Relaxed structures from a DFT study of Cd on In's site at the In core of the 30° Shockley partial in InP (F-43m)

They can include metastable forms and reference structures, such as a clean host or a free molecule. Learned potentials proposed many of the starting structures, and made any amorphous part.

The defect in the dipole's cell (CdIn287P288, charge +3), relaxed in r2SCAN:
576
Lattice="22.3452 -20.4671 0.9988 21.172 20.4671 -0.9253 0 0 16.707" pbc="T T T"
P 13.006 9.779 -0.394
In 15.431 10.63 -0.278
In 29.911 10.644 -0.338
P 15.458 13.2 -0.267
P 17.895 6.39 -0.218
P 25.144 6.379 -0.172
In 20.31 7.231 -0.178
In 27.537 7.245 -0.227
P 20.283 9.785 -0.208
P 27.513 9.79 -0.248
In 22.694 10.634 -0.199
P 22.696 13.188 -0.175
In 17.887 14.041 -0.192
In 25.101 14.041 -0.205
P 22.811 2.968 -0.08
In 17.968 3.838 -0.139
In 25.202 3.828 -0.094
P 17.951 16.601 -0.114
P 25.125 16.593 -0.131
In 20.38 17.473 -0.087
In 15.863 0.444 0.046
P 13.525 -0.477 0.143
P 27.804 -0.454 0.094
P 20.554 -0.427 0.062
In 22.956 0.418 0.063
In 30.153 0.474 0.088
P 18.301 -3.823 0.211
P 25.578 -3.844 0.228
In 20.707 -2.979 0.185
In 13.55 -3.029 0.292
In 27.992 -3.012 0.284
P 30.516 -7.254 0.412
P 32.955 -3.794 0.419
In 11.177 -6.557 0.477
In 32.935 -6.388 0.511
P 11.227 -4.045 0.489
P 8.74 -7.285 0.615
In 6.343 -3.006 0.728
In 35.403 -3.016 0.772
P 6.386 -0.444 0.86
P 35.649 -0.468 1.028
In 4.051 0.467 0.972
P 42.925 -0.433 1.052
In 40.527 0.423 1.137
P 4.404 3 1.229
In 6.858 3.825 1.298
P 6.92 6.382 1.42
In 36.013 3.96 1.498
P 35.981 6.49 1.528
P 9.972 -0.634 1.626
In 33.572 0.683 1.639
In 9.358 7.189 1.624
P 11.893 2.92 1.72
P 33.582 3.169 1.729
In 31.145 7.303 1.736
P 31.137 9.839 1.74
In 11.794 10.645 1.677
P 14.245 6.379 1.773
P 16.652 9.788 1.82
In 26.306 10.638 1.848
In 14.303 3.822 1.853
In 28.787 3.867 1.932
P 21.525 6.38 1.919
P 28.762 6.41 1.858
In 16.667 7.228 1.858
In 23.93 7.232 1.914
P 23.903 9.784 1.888
In 19.072 10.633 1.878
P 19.089 13.192 1.898
P 26.303 13.189 1.87
In 21.504 14.048 1.921
P 19.187 2.978 1.972
P 26.421 2.969 2.001
In 21.594 3.827 1.997
P 21.559 16.605 1.998
In 23.972 17.47 1.981
In 12.243 0.41 2.145
In 21.936 -16.616 2.223
P 16.958 -0.422 2.196
P 24.189 -0.442 2.159
P 31.411 -0.428 2.207
In 19.358 0.431 2.156
In 26.574 0.421 2.16
P 19.524 -17.481 2.268
P 22.007 -14.058 2.32
In 24.425 -13.211 2.333
In 21.999 -6.387 2.347
P 21.933 -3.832 2.279
In 17.107 -2.973 2.305
In 24.342 -2.996 2.299
In 17.227 -13.159 2.378
P 17.209 -10.614 2.413
P 24.446 -10.65 2.372
In 19.621 -9.777 2.369
In 26.867 -9.814 2.424
P 19.587 -7.225 2.358
P 26.859 -7.248 2.401
In 14.756 -6.391 2.442
P 14.712 -3.838 2.407
P 29.247 -3.839 2.397
In 29.28 -6.415 2.483
In 9.96 -3.098 2.47
In 31.672 -3.006 2.465
P 31.725 -10.7 2.573
In 12.377 -9.795 2.559
P 12.358 -7.253 2.602
P 34.163 -7.239 2.62
In 7.532 -6.433 2.711
In 36.593 -6.397 2.81
P 7.557 -3.884 2.767
In 7.816 0.427 2.794
P 36.643 -3.826 2.875
In 39.102 -2.977 2.972
P 2.958 -0.438 3.076
In 0.57 0.433 3.117
Cd 36.914 0.493 3.147
P 39.271 -0.441 3.159
P 8.133 2.925 3.372
P 37.117 3.018 3.539
In 34.789 7.298 3.646
In 10.592 3.716 3.748
P 10.584 6.301 3.734
In 32.334 3.96 3.835
P 32.371 6.483 3.808
In 13 7.2 3.844
P 13.006 9.776 3.783
In 29.923 10.67 3.837
In 27.544 7.255 3.949
P 27.524 9.803 3.929
In 15.429 10.629 3.897
P 15.454 13.197 3.902
P 15.529 2.971 3.979
P 30 3.009 4.026
In 17.953 3.82 4.043
P 17.888 6.377 3.96
P 25.151 6.385 4.004
In 20.304 7.227 4
P 20.285 9.784 3.969
In 22.696 10.639 3.978
P 22.711 13.197 4
In 17.881 14.039 3.985
In 25.12 14.058 3.971
P 25.184 16.617 4.044
P 22.819 2.972 4.095
In 25.209 3.835 4.081
P 17.938 16.598 4.058
In 20.362 17.466 4.092
P 20.596 -0.433 4.234
In 15.666 0.428 4.245
In 22.986 0.423 4.238
P 23.127 -17.478 4.306
In 25.55 -16.616 4.323
P 27.788 -0.455 4.27
In 30.134 0.476 4.251
In 18.331 -16.584 4.362
P 25.625 -14.06 4.425
In 20.816 -13.186 4.414
P 23.213 -7.235 4.443
In 18.382 -6.384 4.449
P 18.323 -3.832 4.386
P 25.573 -3.844 4.405
In 20.724 -2.985 4.362
P 13.226 -0.431 4.37
P 18.405 -14.03 4.453
In 28.051 -13.222 4.5
P 28.085 -10.657 4.523
P 20.82 -10.631 4.455
In 16.009 -9.781 4.515
In 23.236 -9.793 4.456
P 15.978 -7.235 4.513
In 25.63 -6.406 4.477
In 13.477 -2.979 4.474
In 27.987 -3.013 4.459
P 13.603 -10.637 4.611
In 30.513 -9.825 4.641
P 30.523 -7.245 4.589
P 32.971 -3.775 4.594
In 32.943 -6.373 4.683
In 11.113 -6.345 4.664
P 11.058 -3.759 4.681
P 8.734 -7.25 4.792
In 6.43 -2.999 4.896
In 35.42 -2.979 4.968
P 6.724 -0.44 4.986
In 4.278 0.426 5.117
P 42.86 -0.441 5.246
In 40.47 0.427 5.243
P 35.667 -0.425 5.254
P 4.44 2.979 5.395
In 6.881 3.809 5.456
In 36.004 3.96 5.615
P 6.93 6.373 5.583
P 35.98 6.488 5.729
In 9.363 7.191 5.792
In 33.552 0.661 5.855
P 11.843 2.886 5.927
P 33.581 3.154 5.909
In 31.143 7.304 5.904
P 31.136 9.84 5.911
In 11.794 10.648 5.852
In 14.275 3.791 6.042
P 14.232 6.356 5.954
P 28.761 6.411 6.034
In 16.656 7.216 6.034
P 16.648 9.779 5.994
In 26.304 10.633 6.023
P 19.193 2.978 6.145
In 28.783 3.868 6.109
P 21.527 6.379 6.094
In 23.931 7.23 6.089
P 23.901 9.782 6.064
In 19.069 10.628 6.053
P 19.09 13.189 6.072
P 26.297 13.182 6.052
In 21.506 14.047 6.092
In 23.978 17.48 6.14
P 26.418 2.969 6.18
In 21.598 3.827 6.17
P 21.565 16.606 6.164
P 16.976 -0.431 6.293
P 24.186 -0.442 6.348
In 19.369 0.429 6.293
In 26.572 0.422 6.344
P 19.517 -17.484 6.424
In 21.928 -16.613 6.397
P 31.378 -0.433 6.374
P 22.002 -14.056 6.495
In 24.418 -13.202 6.511
P 24.444 -10.644 6.548
In 19.621 -9.777 6.549
P 19.586 -7.225 6.543
In 21.998 -6.388 6.528
P 14.713 -3.848 6.533
P 21.933 -3.833 6.465
In 17.105 -2.981 6.461
In 24.342 -2.996 6.479
In 17.225 -13.159 6.552
P 17.208 -10.614 6.601
In 26.866 -9.812 6.604
P 26.859 -7.247 6.578
In 14.761 -6.398 6.599
P 29.245 -3.841 6.572
In 31.668 -3.006 6.632
In 12.107 0.403 6.566
P 31.727 -10.698 6.747
In 12.377 -9.802 6.69
P 12.36 -7.261 6.69
In 29.28 -6.415 6.658
P 34.162 -7.237 6.795
In 7.526 -6.447 6.902
In 9.926 -3.096 6.911
In 36.596 -6.418 6.985
P 7.527 -3.903 6.988
P 36.649 -3.846 7.051
In 39.096 -3.007 7.15
P 2.982 -0.425 7.17
In 0.585 0.438 7.239
In 7.677 0.444 7.218
P 39.283 -0.443 7.35
In 36.927 0.477 7.348
P 8.089 2.962 7.573
P 9.931 -0.625 7.736
P 37.107 3.012 7.693
In 34.777 7.335 7.824
In 10.56 3.737 7.943
P 10.575 6.316 7.912
In 32.331 3.978 7.995
P 32.366 6.499 7.985
In 12.996 7.204 8.02
P 13.007 9.78 7.958
In 29.911 10.644 8.015
P 17.896 6.389 8.135
In 27.537 7.245 8.126
P 20.284 9.785 8.145
P 27.513 9.79 8.106
In 15.433 10.626 8.073
P 15.462 13.196 8.081
In 25.102 14.04 8.148
P 15.559 2.976 8.153
P 30.003 3.014 8.203
In 17.969 3.838 8.214
P 25.144 6.378 8.181
In 20.311 7.23 8.175
In 22.694 10.633 8.154
P 22.697 13.188 8.178
In 17.889 14.041 8.16
P 17.954 16.606 8.235
P 25.126 16.593 8.222
P 22.81 2.968 8.274
In 25.202 3.828 8.26
In 20.385 17.471 8.266
P 20.554 -0.427 8.417
In 15.864 0.444 8.4
In 22.956 0.418 8.418
In 30.135 0.481 8.432
P 23.134 -17.475 8.471
In 18.356 -16.606 8.525
In 25.561 -16.618 8.482
In 20.707 -2.979 8.539
P 13.525 -0.477 8.497
P 27.793 -0.455 8.45
P 18.397 -14.051 8.626
P 25.63 -14.061 8.591
In 20.811 -13.197 8.59
P 20.82 -10.641 8.632
In 23.235 -9.798 8.635
P 23.215 -7.239 8.62
In 18.369 -6.377 8.628
P 18.301 -3.823 8.565
P 25.577 -3.844 8.582
In 13.55 -3.029 8.646
In 27.991 -3.013 8.636
In 28.059 -13.233 8.667
P 28.088 -10.665 8.698
In 15.995 -9.768 8.693
P 15.959 -7.219 8.695
In 25.631 -6.406 8.655
P 13.577 -10.593 8.792
In 30.514 -9.829 8.817
P 30.523 -7.247 8.765
In 11.177 -6.557 8.831
P 11.227 -4.045 8.842
P 32.967 -3.774 8.768
In 32.943 -6.376 8.86
P 8.741 -7.285 8.969
In 6.344 -3.006 9.081
In 35.423 -3.015 9.133
P 6.386 -0.444 9.213
In 4.052 0.467 9.324
P 35.691 -0.435 9.442
P 42.912 -0.433 9.411
In 40.518 0.436 9.446
P 4.405 3 9.582
In 6.859 3.826 9.652
In 35.996 3.95 9.8
P 6.92 6.383 9.774
P 35.982 6.477 9.885
P 9.972 -0.634 9.979
In 33.552 0.681 10.012
In 9.359 7.189 9.977
In 11.794 10.644 10.03
P 11.893 2.92 10.073
P 33.573 3.165 10.077
P 14.246 6.379 10.126
In 31.142 7.305 10.088
P 31.136 9.84 10.095
In 14.303 3.822 10.207
P 28.76 6.411 10.213
In 16.668 7.226 10.211
P 16.653 9.786 10.172
P 23.902 9.784 10.241
In 19.073 10.632 10.23
In 26.306 10.638 10.202
P 26.303 13.189 10.224
P 19.187 2.978 10.326
In 28.784 3.869 10.287
P 21.525 6.379 10.273
In 23.93 7.232 10.268
P 19.09 13.193 10.251
In 21.506 14.046 10.273
In 23.975 17.47 10.334
P 26.419 2.969 10.357
In 21.594 3.827 10.351
P 21.562 16.604 10.351
P 16.958 -0.422 10.55
P 24.188 -0.443 10.515
In 12.243 0.41 10.498
In 19.358 0.431 10.51
In 26.573 0.422 10.519
P 19.524 -17.478 10.605
In 21.943 -16.615 10.571
P 21.933 -3.834 10.632
P 31.397 -0.436 10.55
P 22.005 -14.058 10.671
In 17.228 -13.165 10.724
In 24.425 -13.211 10.685
P 24.445 -10.65 10.725
In 19.62 -9.78 10.721
P 19.586 -7.228 10.711
In 21.998 -6.389 10.7
In 17.106 -2.974 10.659
In 24.341 -2.997 10.653
P 17.207 -10.62 10.767
In 26.867 -9.814 10.777
P 26.86 -7.248 10.754
In 14.755 -6.391 10.797
In 29.281 -6.416 10.835
P 14.712 -3.838 10.761
P 29.248 -3.84 10.75
In 9.96 -3.097 10.824
In 31.673 -3.012 10.815
P 31.725 -10.699 10.927
In 12.376 -9.794 10.915
P 12.358 -7.253 10.958
P 34.161 -7.239 10.972
In 7.532 -6.433 11.064
P 7.557 -3.884 11.12
In 7.817 0.428 11.146
In 36.596 -6.423 11.161
P 36.649 -3.846 11.226
In 39.098 -3.012 11.325
P 2.956 -0.437 11.428
P 39.297 -0.446 11.524
In 0.57 0.438 11.467
In 36.954 0.494 11.549
P 8.133 2.925 11.725
P 37.111 3.027 11.877
In 34.788 7.293 11.998
In 10.592 3.716 12.101
P 10.584 6.301 12.087
P 13.006 9.775 12.136
In 32.328 3.965 12.186
P 32.369 6.485 12.162
In 13 7.199 12.197
In 29.921 10.671 12.191
P 15.529 2.971 12.333
P 17.888 6.378 12.314
In 27.541 7.256 12.303
P 20.284 9.784 12.322
P 27.523 9.803 12.283
In 15.431 10.623 12.251
In 22.696 10.638 12.331
P 15.457 13.192 12.258
In 17.884 14.036 12.339
In 25.121 14.057 12.325
P 22.819 2.972 12.45
P 30 3.006 12.38
In 17.952 3.821 12.396
In 25.208 3.835 12.437
P 25.15 6.385 12.358
In 20.304 7.227 12.353
P 22.712 13.197 12.354
P 17.94 16.6 12.415
P 25.185 16.617 12.397
In 20.367 17.462 12.446
P 27.796 -0.455 12.626
P 20.596 -0.433 12.589
In 15.666 0.428 12.599
In 22.985 0.423 12.593
In 30.145 0.474 12.613
P 23.126 -17.474 12.658
In 18.362 -16.594 12.708
In 25.552 -16.615 12.676
P 18.323 -3.834 12.74
In 20.723 -2.985 12.716
P 13.226 -0.431 12.724
P 25.625 -14.059 12.778
P 18.397 -14.042 12.804
In 20.814 -13.193 12.766
P 20.817 -10.637 12.808
In 23.233 -9.796 12.81
P 23.211 -7.237 12.796
In 18.382 -6.386 12.803
In 25.629 -6.407 12.831
P 25.573 -3.844 12.758
In 13.477 -2.979 12.827
In 27.988 -3.014 12.813
In 28.051 -13.222 12.853
P 28.085 -10.657 12.877
In 16.009 -9.784 12.868
P 15.977 -7.238 12.867
P 30.523 -7.245 12.942
P 32.971 -3.776 12.948
P 13.604 -10.642 12.964
In 30.513 -9.826 12.995
In 32.945 -6.378 13.039
In 11.112 -6.343 13.018
P 11.057 -3.757 13.035
P 8.733 -7.25 13.146
In 6.431 -2.999 13.25
In 35.427 -3.018 13.315
P 6.726 -0.44 13.338
In 4.279 0.426 13.468
P 35.707 -0.438 13.605
P 42.864 -0.443 13.595
In 40.489 0.441 13.644
P 4.44 2.98 13.749
In 6.881 3.809 13.809
P 6.93 6.372 13.937
In 35.999 3.95 14.005
P 35.984 6.477 14.076
In 9.362 7.189 14.145
In 33.572 0.669 14.222
In 11.794 10.644 14.206
P 11.843 2.886 14.281
P 33.578 3.157 14.262
P 14.232 6.356 14.308
In 31.14 7.305 14.259
P 31.135 9.84 14.264
In 14.275 3.792 14.396
P 21.526 6.38 14.448
P 28.759 6.409 14.388
In 16.656 7.216 14.389
In 23.93 7.231 14.443
P 16.647 9.779 14.35
P 23.901 9.782 14.418
In 19.068 10.628 14.406
In 26.303 10.634 14.377
P 19.09 13.189 14.426
P 26.297 13.183 14.406
In 21.506 14.046 14.446
P 19.192 2.978 14.499
P 26.419 2.969 14.534
In 21.597 3.828 14.524
In 28.786 3.866 14.467
P 21.565 16.605 14.52
In 23.978 17.479 14.493
P 16.976 -0.432 14.647
In 19.368 0.429 14.646
P 24.189 -0.442 14.702
P 31.405 -0.439 14.73
In 26.576 0.421 14.699
P 19.517 -17.475 14.788
In 21.936 -16.609 14.754
P 22 -14.054 14.85
P 21.934 -3.833 14.818
In 17.105 -2.982 14.814
In 24.343 -2.996 14.833
In 17.23 -13.165 14.911
In 24.418 -13.201 14.864
P 24.443 -10.644 14.901
In 19.621 -9.78 14.904
P 19.586 -7.227 14.896
P 26.858 -7.247 14.931
In 21.998 -6.389 14.882
P 14.712 -3.848 14.886
P 29.246 -3.841 14.925
In 12.106 0.403 14.919
P 17.208 -10.619 14.954
In 12.376 -9.801 15.042
In 26.866 -9.812 14.957
P 12.36 -7.261 15.042
In 14.761 -6.399 14.952
In 29.28 -6.417 15.013
In 31.671 -3.017 14.995
P 31.726 -10.7 15.1
P 34.16 -7.241 15.151
In 7.526 -6.446 15.256
In 36.596 -6.425 15.34
P 7.527 -3.902 15.342
In 9.925 -3.096 15.265
P 36.648 -3.853 15.405
In 39.095 -3.009 15.512
P 2.986 -0.426 15.52
In 0.591 0.439 15.593
In 7.677 0.444 15.572
P 39.297 -0.448 15.722
In 36.949 0.482 15.751
P 8.089 2.962 15.926
P 9.931 -0.625 16.09
P 37.111 3.018 16.07
In 34.778 7.334 16.175
In 10.56 3.737 16.297
P 10.575 6.316 16.266
P 32.367 6.498 16.335
In 32.336 3.978 16.367
In 12.996 7.204 16.374
P 15.558 2.976 16.507
P 30.008 3.008 16.556
P 23.133 -17.475 16.828
In 25.56 -16.618 16.836
In 18.361 -16.605 16.901
P 25.628 -14.061 16.944
In 20.812 -13.196 16.949
P 18.398 -14.049 16.987
In 28.058 -13.235 17.021
P 20.82 -10.64 16.986
In 15.996 -9.769 17.046
In 23.235 -9.797 16.99
P 15.96 -7.219 17.047
P 23.216 -7.239 16.974
In 18.37 -6.377 16.981
In 25.632 -6.405 17.009
P 28.085 -10.668 17.051
P 13.578 -10.594 17.14
In 30.511 -9.834 17.172
